Compound & Symmetry & Case & Method & Remark & Axial ⁹¹Zr hyperfine coupling b (A∥ = a + 2b) [MHz] \\
\hline
hafnium zirconate & Pc, #7 & ($\mathrm{Y_{Zr}}$–$\mathrm{H_{i}}$) defect complex, polar orthorhombic phase, Hf and Zr in alternate (001) planes, charge +1, spin 1/2, about C1 symmetry, nucleus: Zr with 7 O at 2.07 to 2.20 Å and 1 H at 2.43 Å, 3.2 Å from the atom with the most spin & DD-PBE0 on HSE06 geometries & a lower, rearranged state exists; the isotropic part lacks core polarization & -0.20 \\
m-zirconium(IV) oxide & - & ($\mathrm{Ca_{Zr}}$–$\mathrm{F_{O}}$) defect complex, charge 0, spin 1/2, on the O site with 3 Zr at a mean 2.09 Å, about C1 symmetry, nucleus: Zr with 7 O at 1.99 to 2.35 Å, 2.14 Å from the atom with the most spin & DD-PBE0 on HSE06 geometries & this charge is never the stable one; the isotropic part lacks core polarization & -1.97 \\
tetragonal zirconium(IV) silicate & I4$_{1}$/amd, #141 & ($\mathrm{Al_{Si}}$–$\mathrm{Vac_{O}}$) defect complex, charge 0, spin 1/2, about Cs symmetry, nucleus: Zr with 8 O at 2.12 to 2.28 Å, 3.63 Å from the atom with the most spin & DD-PBE0 on HSE06 geometries & the isotropic part lacks core polarization & -1.58 \\